When Cl₁₂Fe₃Tl₄ (C2/m, #12) is calculated with r2SCAN+U+rVV10, the net magnetization is 0.00 Bohr magnetons per atom.
When CoO₃Tc (R3c, #161) is calculated with r2SCAN, the net magnetization is 0.00 Bohr magnetons per atom.
When Eu2BrF3 (P-3m1) is calculated with r2SCAN+rVV10 (remark: the magnetic order is undecided), the net magnetization is 2.33 Bohr magnetons per atom.
We ran PBE on Si₃Ta₅U (Fmmm, #69) and found that its net magnetization is 0.00 Bohr magnetons per atom.